First-principles data

r2SCAN+rVV10 run on Si(100)-(2×1), with one H on each dimer atom, etch step (*Si)2(*SiH)SiH + CF3(g) → (*Si)2(*SiH)Si• + CHF3(g) (CF3• taking H), 1.18 nm² cell (remark: its k-points omit Γ, so the gap may be too wide) finished: slab LUMO energy vs. vacuum after reaction, with any gas-phase product removed = -3.98 eV
HSE06-D3(BJ)//r2SCAN+rVV10 run on SiC (4H polytype, (000-1) surface, each top C singly H-terminated), etch step (*Si)3CH + HF(g) → (*Si)3CF + H2(g) (HF replacing H), 0.98 nm² surface cell (remark: on the hexagonally stacked one of this polytype's two terraces) finished: slab LUMO energy vs. vacuum after reaction, with any gas-phase product removed = -1.44 eV
r2SCAN+rVV10 run on hydrogen-covered Al0.5Ga0.5N(0001), reaction H* + H* → H2(g) (recombinative desorption) at two neighbouring top atoms (Ga-H and Ga-H), θ(H) = 3/4 of atop sites, 1.02 nm² surface cell (remark: its k-points omit Γ, so the gap may be too wide; one random arrangement of the alloy) finished: energy of the slab's lowest unoccupied state relative to the vacuum level after reaction and removal of any gas-phase product = -4.20 eV
HSE06-D3(BJ)//r2SCAN+rVV10 run on NH2-terminated α-cristobalite SiO2(101) at 4.9 NH2 nm⁻², etch step (*O)2Si(OH)2 + H2O(g) + H2O(g) → (*O)Si(OH)3 + *OH + H2O(g) (H2O breaking the Si-O back bond, with a second H2O as the proton's relay; once the site has reacted with 1 H2O), 1.63 nm² surface cell (remark: the surface is metastable, as it has a lower form) finished: slab LUMO energy vs. vacuum after reaction, with any gas-phase product removed = -0.94 eV
HSE06-D3(BJ)//r2SCAN+rVV10 run on Si(001)-2×1 surface terminated by a top layer of Ge, otherwise free of adsorbates, reaction Ga(C2H5)2* → GaC2H5* + H* + C2H4(g) (β-hydride elimination; the group's β H atom goes to a surface Ge atom that is three or more bonds from its site) at the two atoms of one dimer (Ge-Ga(C2H5)2 and Ge-H), 2.36 nm² supercell (remark: its k-points omit Γ, so the gap may be too wide; the surface rearranged as it relaxed) finished: energy of the slab's lowest unoccupied state relative to the vacuum level after reaction and removal of any gas-phase product = -3.97 eV
r2SCAN+rVV10 run on β-Si3N4(0001) with 6.0 OH and 6.0 NH per nm², etch step (*N)2(*NH)Si(OH) + H2O(g) + H2O(g) → (*N)2Si(OH)2···*NH2 + H2O(g) (H2O adding across the Si-N back bond (to *NH), with a second H2O as the proton's relay), 1.50 nm² cell (remark: one edge is a state of the slab's back; the surface is metastable, as it has a lower form) finished: slab LUMO energy vs. vacuum after reaction, with any gas-phase product removed = -1.52 eV
HSE06-D3(BJ)//r2SCAN+rVV10 run on germanium (100) surface in the 2×1 reconstruction with one hydrogen atom at each end of every dimer, etch step (*Ge)2(*GeH)Ge(OH) + H2O(g) + H2O(g) → (*Ge)(*GeH)Ge(OH)2 + *GeH + H2O(g) (H2O breaking the Ge-Ge back bond, with a second H2O as the proton's relay), 1.28 nm² surface cell (remark: its k-points omit Γ, so the gap may be too wide) finished: slab LUMO energy vs. vacuum after reaction, with any gas-phase product removed = -3.50 eV
HSE06-D3(BJ)//r2SCAN+rVV10 run on hydroxylated α-Al2O3(0001) with 15.3 bridging OH per nm², reaction O-H* + NbF5 → O-NbF4* + HF (first ligand exchange), 1.37 nm² supercell finished: energy of the slab's lowest unoccupied state relative to the vacuum level after reaction and removal of any gas-phase product = -2.31 eV